Computed values

| Crystal | Space group | System | Functional | Remark | Result |
|---|---|---|---|---|---|
| interstitial O in a non-crystalline In-Ga-Zn mixed oxide (In:Ga:Zn = 3:2:1 by moles of metal) | - | at a site where it rests at charge 0 as a peroxide ion, with O bonded to Zn at 2.10 Å, In at 2.13 Å, In at 2.37 Å, and O bonded to Ga at 2.08 Å, In at 2.27 Å, In at 2.58 Å | HSE06 | a learned potential made the glass; not checked against measurements, and a related check on crystals missed; one site in one model | (0/2-) charge transition level above the VBM 1.45 eV |
| C15 YRh2 | - | r2SCAN structure | PBEsol + Boltzmann transport with a constant mean free path | not checked against measurements | orbital MR (B ⊥ I, Bλ = 100 T nm, three-axis average) 2.7 %; orbital MR (B ⊥ I, Bλ = 1000 T nm, three-axis average) 65 %; orbital Δρ/ρ (B ∥ I, three-axis average, Bℓ = 100 T nm) 0.78 %; orbital Δρ/ρ (B ∥ I, three-axis average, Bℓ = 1000 T nm) 13 % |
| EI fragmentation NiCl(OH) + e⁻ → [OH]⁺ + NiCl + 2e⁻ (gas phase) | - | - | B2GP-PLYP-D3(BJ)//ωB97X-D3(BJ) | not checked against measurements; spin-contaminated; an electronic state is unsure | thermochemical threshold at 0 K 17.17 eV |
| tungstenite (tungsten(IV) sulfide) | #194 | bismuth on the tungsten site | DD-RSH-CAM | not converged with the cell's size; spin-orbit coupling matters here, and is left out; a charge may not be stable; a lower state may be missing; this method missed its lab check | (1-/2-) charge transition level above the VBM 1.32 eV; (1-/2-) charge transition level below the CBM 0.30 eV |